gaseous TiCpBr3, name: tribromo(cyclopentadienyl)titanium by G0W0@ωB97X-D3(BJ)//ωB97X-D3(BJ) (remark: not checked against measurements) -> electron binding energy of occupied level 1, numbered downward from the highest with degenerate levels taken together 9.4 eV, electron binding energy of occupied level 2, numbered downward from the highest with degenerate levels taken together 9.8 eV, electron binding energy of occupied level 3, numbered downward from the highest with degenerate levels taken together 10.9 eV, electron binding energy of occupied level 4, numbered downward from the highest with degenerate levels taken together 11.2 eV, electron binding energy of occupied level 5, numbered downward from the highest with degenerate levels taken together 11.5 eV, electron binding energy of occupied level 6, numbered downward from the highest with degenerate levels taken together 11.8 eV
gaseous NiCl2(NCMe), name: (acetonitrile)dichloronickel by G0W0@ωB97X-D3(BJ)//ωB97X-D3(BJ) (remark: not checked against measurements) -> electron binding energy of occupied level 1, numbered downward from the highest with degenerate levels taken together 10.0 eV, electron binding energy of occupied level 2, numbered downward from the highest with degenerate levels taken together 10.3 eV, electron binding energy of occupied level 3, numbered downward from the highest with degenerate levels taken together 10.4 eV, electron binding energy of occupied level 4, numbered downward from the highest with degenerate levels taken together 10.5 eV, electron binding energy of occupied level 5, numbered downward from the highest with degenerate levels taken together 10.6 eV, electron binding energy of occupied level 6, numbered downward from the highest with degenerate levels taken together 10.9 eV
gaseous Fe(OAc)3, name: tris(acetato)iron by G0W0@ωB97X-D3(BJ)//ωB97X-D3(BJ) (remark: not checked against measurements) -> electron binding energy of occupied level 1, numbered downward from the highest with degenerate levels taken together 10.4 eV, electron binding energy of occupied level 2, numbered downward from the highest with degenerate levels taken together 10.9 eV, electron binding energy of occupied level 3, numbered downward from the highest with degenerate levels taken together 11.3 eV, electron binding energy of occupied level 4, numbered downward from the highest with degenerate levels taken together 11.5 eV, electron binding energy of occupied level 5, numbered downward from the highest with degenerate levels taken together 11.7 eV, electron binding energy of occupied level 6, numbered downward from the highest with degenerate levels taken together 11.9 eV
gaseous HfCl3(hmds), name: (bis(trimethylsilyl)amido)trichlorohafnium by G0W0@ωB97X-D3(BJ)//ωB97X-D3(BJ) (remark: not checked against measurements) -> electron binding energy of occupied level 1, numbered downward from the highest with degenerate levels taken together 9.7 eV, electron binding energy of occupied level 2, numbered downward from the highest with degenerate levels taken together 10.7 eV, electron binding energy of occupied level 3, numbered downward from the highest with degenerate levels taken together 11.1 eV, electron binding energy of occupied level 4, numbered downward from the highest with degenerate levels taken together 11.2 eV, electron binding energy of occupied level 5, numbered downward from the highest with degenerate levels taken together 11.4 eV, electron binding energy of occupied level 6, numbered downward from the highest with degenerate levels taken together 11.7 eV
gaseous Ru(acac)(CO)2, name: (acetylacetonato)dicarbonylruthenium by G0W0@ωB97X-D3(BJ)//ωB97X-D3(BJ) (remark: not checked against measurements) -> electron binding energy of occupied level 1, numbered downward from the highest with degenerate levels taken together 8.5 eV, electron binding energy of occupied level 2, numbered downward from the highest with degenerate levels taken together 8.6 eV, electron binding energy of occupied level 3, numbered downward from the highest with degenerate levels taken together 9.0 eV, electron binding energy of occupied level 4, numbered downward from the highest with degenerate levels taken together 9.3 eV, electron binding energy of occupied level 5, numbered downward from the highest with degenerate levels taken together 9.3 eV, electron binding energy of occupied level 6, numbered downward from the highest with degenerate levels taken together 9.6 eV
gaseous W(OH)3, name: trihydroxotungsten by G0W0@ωB97X-D3(BJ)//ωB97X-D3(BJ) (remark: not checked against measurements; a ground state's spin is unsure) -> electron binding energy of occupied level 1, numbered downward from the highest with degenerate levels taken together 7.7 eV, electron binding energy of occupied level 2, numbered downward from the highest with degenerate levels taken together 8.8 eV, electron binding energy of occupied level 3, numbered downward from the highest with degenerate levels taken together 11.6 eV, electron binding energy of occupied level 4, numbered downward from the highest with degenerate levels taken together 12.0 eV, electron binding energy of occupied level 5, numbered downward from the highest with degenerate levels taken together 12.9 eV, electron binding energy of occupied level 6, numbered downward from the highest with degenerate levels taken together 13.3 eV
gaseous RhO2, name: rhodium dioxide by G0W0@ωB97X-D3(BJ)//ωB97X-D3(BJ) (remark: not checked against measurements) -> electron binding energy of occupied level 1, numbered downward from the highest with degenerate levels taken together 9.9 eV, electron binding energy of occupied level 2, numbered downward from the highest with degenerate levels taken together 11.5 eV, electron binding energy of occupied level 3, numbered downward from the highest with degenerate levels taken together 11.8 eV, electron binding energy of occupied level 4, numbered downward from the highest with degenerate levels taken together 12.2 eV, electron binding energy of occupied level 5, numbered downward from the highest with degenerate levels taken together 12.7 eV, electron binding energy of occupied level 6, numbered downward from the highest with degenerate levels taken together 13.0 eV
gaseous Si(OMe)3(acac), name: (acetylacetonato)trimethoxysilane by G0W0@ωB97X-D3(BJ)//ωB97X-D3(BJ) -> electron binding energy of occupied level 1, numbered downward from the highest with degenerate levels taken together 9.3 eV, electron binding energy of occupied level 2, numbered downward from the highest with degenerate levels taken together 9.8 eV, electron binding energy of occupied level 3, numbered downward from the highest with degenerate levels taken together 10.2 eV, electron binding energy of occupied level 4, numbered downward from the highest with degenerate levels taken together 10.5 eV, electron binding energy of occupied level 5, numbered downward from the highest with degenerate levels taken together 10.9 eV, electron binding energy of occupied level 6, numbered downward from the highest with degenerate levels taken together 10.9 eV
gaseous InH2(tBu), name: (tert-butyl)dihydridoindium by G0W0@ωB97X-D3(BJ)//ωB97X-D3(BJ) -> electron binding energy of occupied level 1, numbered downward from the highest with degenerate levels taken together 8.7 eV
gaseous HfCp2(NH2), name: amidobis(cyclopentadienyl)hafnium by G0W0@ωB97X-D3(BJ)//ωB97X-D3(BJ) (remark: not checked against measurements) -> electron binding energy of occupied level 1, numbered downward from the highest with degenerate levels taken together 5.2 eV, electron binding energy of occupied level 2, numbered downward from the highest with degenerate levels taken together 8.7 eV, electron binding energy of occupied level 3, numbered downward from the highest with degenerate levels taken together 8.8 eV, electron binding energy of occupied level 4, numbered downward from the highest with degenerate levels taken together 9.0 eV, electron binding energy of occupied level 5, numbered downward from the highest with degenerate levels taken together 9.2 eV, electron binding energy of occupied level 6, numbered downward from the highest with degenerate levels taken together 11.8 eV
gaseous TiI2, name: titanium diiodide by G0W0@ωB97X-D3(BJ)//ωB97X-D3(BJ) (remark: not checked against measurements) -> electron binding energy of occupied level 1, numbered downward from the highest with degenerate levels taken together 8.6 eV, electron binding energy of occupied level 2, numbered downward from the highest with degenerate levels taken together 9.7 eV, electron binding energy of occupied level 3, numbered downward from the highest with degenerate levels taken together 10.0 eV, electron binding energy of occupied level 4, numbered downward from the highest with degenerate levels taken together 10.2 eV, electron binding energy of occupied level 5, numbered downward from the highest with degenerate levels taken together 10.4 eV, electron binding energy of occupied level 6, numbered downward from the highest with degenerate levels taken together 11.5 eV
gaseous GeMe3(CF3), name: trimethyl(trifluoromethyl)germane by G0W0@ωB97X-D3(BJ)//ωB97X-D3(BJ) -> electron binding energy of occupied level 1, numbered downward from the highest with degenerate levels taken together 11.2 eV, electron binding energy of occupied level 2, numbered downward from the highest with degenerate levels taken together 11.2 eV, electron binding energy of occupied level 3, numbered downward from the highest with degenerate levels taken together 14.3 eV, electron binding energy of occupied level 4, numbered downward from the highest with degenerate levels taken together 14.4 eV, electron binding energy of occupied level 5, numbered downward from the highest with degenerate levels taken together 14.6 eV, electron binding energy of occupied level 6, numbered downward from the highest with degenerate levels taken together 14.7 eV
gaseous W(CO)3(PH3), name: tricarbonyl(phosphine)tungsten by G0W0@ωB97X-D3(BJ)//ωB97X-D3(BJ) (remark: not checked against measurements) -> electron binding energy of occupied level 1, numbered downward from the highest with degenerate levels taken together 7.5 eV, electron binding energy of occupied level 2, numbered downward from the highest with degenerate levels taken together 7.7 eV, electron binding energy of occupied level 3, numbered downward from the highest with degenerate levels taken together 11.8 eV, electron binding energy of occupied level 4, numbered downward from the highest with degenerate levels taken together 13.7 eV, electron binding energy of occupied level 5, numbered downward from the highest with degenerate levels taken together 14.1 eV, electron binding energy of occupied level 6, numbered downward from the highest with degenerate levels taken together 14.2 eV
gaseous GeCl3(NSi2H6), name: trichloro(disilylamino)germane by G0W0@ωB97X-D3(BJ)//ωB97X-D3(BJ) -> electron binding energy of occupied level 1, numbered downward from the highest with degenerate levels taken together 10.6 eV, electron binding energy of occupied level 2, numbered downward from the highest with degenerate levels taken together 12.1 eV, electron binding energy of occupied level 3, numbered downward from the highest with degenerate levels taken together 12.1 eV, electron binding energy of occupied level 4, numbered downward from the highest with degenerate levels taken together 12.3 eV, electron binding energy of occupied level 5, numbered downward from the highest with degenerate levels taken together 12.6 eV, electron binding energy of occupied level 6, numbered downward from the highest with degenerate levels taken together 12.7 eV
gaseous Pt(OAc)2, name: bis(acetato)platinum by G0W0@ωB97X-D3(BJ)//ωB97X-D3(BJ) (remark: not checked against measurements) -> electron binding energy of occupied level 1, numbered downward from the highest with degenerate levels taken together 9.0 eV, electron binding energy of occupied level 2, numbered downward from the highest with degenerate levels taken together 9.1 eV, electron binding energy of occupied level 3, numbered downward from the highest with degenerate levels taken together 9.3 eV, electron binding energy of occupied level 4, numbered downward from the highest with degenerate levels taken together 10.0 eV, electron binding energy of occupied level 5, numbered downward from the highest with degenerate levels taken together 11.3 eV, electron binding energy of occupied level 6, numbered downward from the highest with degenerate levels taken together 11.7 eV
gaseous FeCpEt(CO)2, name: dicarbonyl(cyclopentadienyl)(ethyl)iron by G0W0@ωB97X-D3(BJ)//ωB97X-D3(BJ) (remark: not checked against measurements) -> electron binding energy of occupied level 1, numbered downward from the highest with degenerate levels taken together 7.8 eV, electron binding energy of occupied level 2, numbered downward from the highest with degenerate levels taken together 8.3 eV, electron binding energy of occupied level 3, numbered downward from the highest with degenerate levels taken together 8.4 eV, electron binding energy of occupied level 4, numbered downward from the highest with degenerate levels taken together 8.8 eV, electron binding energy of occupied level 5, numbered downward from the highest with degenerate levels taken together 9.7 eV, electron binding energy of occupied level 6, numbered downward from the highest with degenerate levels taken together 9.7 eV
gaseous CoH(CO)4, name: tetracarbonylhydridocobalt by G0W0@ωB97X-D3(BJ)//ωB97X-D3(BJ) (remark: not checked against measurements) -> electron binding energy of occupied level 1, numbered downward from the highest with degenerate levels taken together 8.6 eV, electron binding energy of occupied level 2, numbered downward from the highest with degenerate levels taken together 10.0 eV, electron binding energy of occupied level 3, numbered downward from the highest with degenerate levels taken together 11.5 eV, electron binding energy of occupied level 4, numbered downward from the highest with degenerate levels taken together 15.2 eV, electron binding energy of occupied level 5, numbered downward from the highest with degenerate levels taken together 15.2 eV, electron binding energy of occupied level 6, numbered downward from the highest with degenerate levels taken together 16.1 eV
gaseous W(CO)5(thf), name: pentacarbonyl(tetrahydrofuran)tungsten by G0W0@ωB97X-D3(BJ)//ωB97X-D3(BJ) (remark: not checked against measurements) -> electron binding energy of occupied level 1, numbered downward from the highest with degenerate levels taken together 7.2 eV, electron binding energy of occupied level 2, numbered downward from the highest with degenerate levels taken together 7.7 eV, electron binding energy of occupied level 3, numbered downward from the highest with degenerate levels taken together 11.4 eV, electron binding energy of occupied level 4, numbered downward from the highest with degenerate levels taken together 13.0 eV, electron binding energy of occupied level 5, numbered downward from the highest with degenerate levels taken together 13.2 eV, electron binding energy of occupied level 6, numbered downward from the highest with degenerate levels taken together 13.4 eV
gaseous As(O)H, name: hydridooxoarsenic by G0W0@ωB97X-D3(BJ)//ωB97X-D3(BJ) -> electron binding energy of occupied level 1, numbered downward from the highest with degenerate levels taken together 10.2 eV, electron binding energy of occupied level 2, numbered downward from the highest with degenerate levels taken together 12.4 eV, electron binding energy of occupied level 3, numbered downward from the highest with degenerate levels taken together 12.7 eV, electron binding energy of occupied level 4, numbered downward from the highest with degenerate levels taken together 14.0 eV, electron binding energy of occupied level 5, numbered downward from the highest with degenerate levels taken together 19.4 eV
gaseous Ta(CH2SiMe3)Cl4, name: tetrachloro(trimethylsilylmethyl)tantalum by G0W0@ωB97X-D3(BJ)//ωB97X-D3(BJ) (remark: not checked against measurements) -> electron binding energy of occupied level 1, numbered downward from the highest with degenerate levels taken together 10.5 eV, electron binding energy of occupied level 2, numbered downward from the highest with degenerate levels taken together 11.0 eV, electron binding energy of occupied level 3, numbered downward from the highest with degenerate levels taken together 11.1 eV, electron binding energy of occupied level 4, numbered downward from the highest with degenerate levels taken together 11.4 eV, electron binding energy of occupied level 5, numbered downward from the highest with degenerate levels taken together 11.7 eV, electron binding energy of occupied level 6, numbered downward from the highest with degenerate levels taken together 12.0 eV
gaseous Al(O2CH), name: (formato)aluminium by G0W0@ωB97X-D3(BJ)//ωB97X-D3(BJ) -> electron binding energy of occupied level 1, numbered downward from the highest with degenerate levels taken together 8.6 eV
gaseous TiF(NH2), name: amidofluorotitanium by G0W0@ωB97X-D3(BJ)//ωB97X-D3(BJ) (remark: not checked against measurements) -> electron binding energy of occupied level 1, numbered downward from the highest with degenerate levels taken together 7.1 eV, electron binding energy of occupied level 2, numbered downward from the highest with degenerate levels taken together 8.4 eV, electron binding energy of occupied level 3, numbered downward from the highest with degenerate levels taken together 9.8 eV, electron binding energy of occupied level 4, numbered downward from the highest with degenerate levels taken together 12.8 eV, electron binding energy of occupied level 5, numbered downward from the highest with degenerate levels taken together 13.9 eV, electron binding energy of occupied level 6, numbered downward from the highest with degenerate levels taken together 14.4 eV
gaseous Si(OH)2(OEt)2, name: diethoxydihydroxysilane by G0W0@ωB97X-D3(BJ)//ωB97X-D3(BJ) -> electron binding energy of occupied level 1, numbered downward from the highest with degenerate levels taken together 10.8 eV, electron binding energy of occupied level 2, numbered downward from the highest with degenerate levels taken together 11.0 eV, electron binding energy of occupied level 3, numbered downward from the highest with degenerate levels taken together 11.6 eV, electron binding energy of occupied level 4, numbered downward from the highest with degenerate levels taken together 12.6 eV, electron binding energy of occupied level 5, numbered downward from the highest with degenerate levels taken together 13.3 eV, electron binding energy of occupied level 6, numbered downward from the highest with degenerate levels taken together 13.4 eV
gaseous AlH2(nPr), name: dihydrido(propyl)aluminium by G0W0@ωB97X-D3(BJ)//ωB97X-D3(BJ) -> electron binding energy of occupied level 1, numbered downward from the highest with degenerate levels taken together 10.0 eV
gaseous PbF4, name: lead tetrafluoride by G0W0@ωB97X-D3(BJ)//ωB97X-D3(BJ) -> electron binding energy of occupied level 1, numbered downward from the highest with degenerate levels taken together 15.5 eV
gaseous Mg(NEt2)(OH), name: (diethylamido)(hydroxo)magnesium by G0W0@ωB97X-D3(BJ)//ωB97X-D3(BJ) -> electron binding energy of occupied level 1, numbered downward from the highest with degenerate levels taken together 7.7 eV
gaseous NbI3, name: niobium triiodide by G0W0@ωB97X-D3(BJ)//ωB97X-D3(BJ) (remark: not checked against measurements) -> electron binding energy of occupied level 1, numbered downward from the highest with degenerate levels taken together 7.8 eV, electron binding energy of occupied level 2, numbered downward from the highest with degenerate levels taken together 8.6 eV, electron binding energy of occupied level 3, numbered downward from the highest with degenerate levels taken together 9.7 eV, electron binding energy of occupied level 4, numbered downward from the highest with degenerate levels taken together 10.2 eV, electron binding energy of occupied level 5, numbered downward from the highest with degenerate levels taken together 10.5 eV, electron binding energy of occupied level 6, numbered downward from the highest with degenerate levels taken together 10.7 eV
gaseous Ru(CO)(PF3), name: carbonyl(trifluorophosphine)ruthenium by G0W0@ωB97X-D3(BJ)//ωB97X-D3(BJ) (remark: not checked against measurements; a ground state's spin is unsure) -> electron binding energy of occupied level 1, numbered downward from the highest with degenerate levels taken together 7.3 eV, electron binding energy of occupied level 2, numbered downward from the highest with degenerate levels taken together 8.7 eV, electron binding energy of occupied level 3, numbered downward from the highest with degenerate levels taken together 10.0 eV, electron binding energy of occupied level 4, numbered downward from the highest with degenerate levels taken together 13.1 eV, electron binding energy of occupied level 5, numbered downward from the highest with degenerate levels taken together 15.3 eV, electron binding energy of occupied level 6, numbered downward from the highest with degenerate levels taken together 15.4 eV
gaseous AcOnBu, name: butyl acetate by G0W0@ωB97X-D3(BJ)//ωB97X-D3(BJ) -> electron binding energy of occupied level 1, numbered downward from the highest with degenerate levels taken together 10.6 eV, electron binding energy of occupied level 2, numbered downward from the highest with degenerate levels taken together 11.2 eV, electron binding energy of occupied level 3, numbered downward from the highest with degenerate levels taken together 12.1 eV, electron binding energy of occupied level 4, numbered downward from the highest with degenerate levels taken together 12.2 eV, electron binding energy of occupied level 5, numbered downward from the highest with degenerate levels taken together 12.4 eV, electron binding energy of occupied level 6, numbered downward from the highest with degenerate levels taken together 13.0 eV
gaseous AsCl, name: arsenic monochloride by G0W0@ωB97X-D3(BJ)//ωB97X-D3(BJ) (remark: not checked against measurements) -> electron binding energy of occupied level 1, numbered downward from the highest with degenerate levels taken together 9.2 eV, electron binding energy of occupied level 2, numbered downward from the highest with degenerate levels taken together 12.3 eV, electron binding energy of occupied level 3, numbered downward from the highest with degenerate levels taken together 12.6 eV, electron binding energy of occupied level 4, numbered downward from the highest with degenerate levels taken together 12.9 eV, electron binding energy of occupied level 5, numbered downward from the highest with degenerate levels taken together 13.3 eV, electron binding energy of occupied level 6, numbered downward from the highest with degenerate levels taken together 17.8 eV
gaseous IrCp(NMe3), name: (cyclopentadienyl)(trimethylamine)iridium by G0W0@ωB97X-D3(BJ)//ωB97X-D3(BJ) (remark: not checked against measurements) -> electron binding energy of occupied level 1, numbered downward from the highest with degenerate levels taken together 5.5 eV, electron binding energy of occupied level 2, numbered downward from the highest with degenerate levels taken together 5.7 eV, electron binding energy of occupied level 3, numbered downward from the highest with degenerate levels taken together 6.4 eV, electron binding energy of occupied level 4, numbered downward from the highest with degenerate levels taken together 6.8 eV, electron binding energy of occupied level 5, numbered downward from the highest with degenerate levels taken together 7.2 eV, electron binding energy of occupied level 6, numbered downward from the highest with degenerate levels taken together 7.4 eV
gaseous SiMe3(NC4H8), name: trimethyl(pyrrolidino)silane by G0W0@ωB97X-D3(BJ)//ωB97X-D3(BJ) -> electron binding energy of occupied level 1, numbered downward from the highest with degenerate levels taken together 8.3 eV, electron binding energy of occupied level 2, numbered downward from the highest with degenerate levels taken together 10.8 eV, electron binding energy of occupied level 3, numbered downward from the highest with degenerate levels taken together 11.6 eV, electron binding energy of occupied level 4, numbered downward from the highest with degenerate levels taken together 11.7 eV, electron binding energy of occupied level 5, numbered downward from the highest with degenerate levels taken together 12.1 eV, electron binding energy of occupied level 6, numbered downward from the highest with degenerate levels taken together 13.1 eV